Simulation summary

## hexagonal TaCu$_5$ (P$\bar{6}$2m), uniaxial strain ε = +1% along [0001]
TM results
average DOS within approximately ±0.2 eV of the Fermi level: 0.424 states/eV per atom

## trigonal Hf$_3$S$_4$SeTe (P3m1), (0001) plane strained biaxially by -0.8%
LAK results
average DOS within approximately ±0.2 eV of the Fermi level: 0.185 states/eV per atom

## TiNi4Al5 (P4/mmm), +2% biaxial strain in the (001) plane, other dimensions held
TPSS results
average DOS within approximately ±0.2 eV of the Fermi level: 0.512 states/eV per atom
E(ε) − E(0): 9.719 meV per atom
average in-plane stress (tensile positive): 6.296 GPa

## hexagonal Ca$_2$PdCuP$_2$ (P$\bar{6}$m2), (0001) plane strained biaxially by +1%
LDA results
average DOS within approximately ±0.2 eV of the Fermi level: 0.289 states/eV per atom
E(ε) − E(0): 3.068 meV per atom
average in-plane stress (tensile positive): 2.584 GPa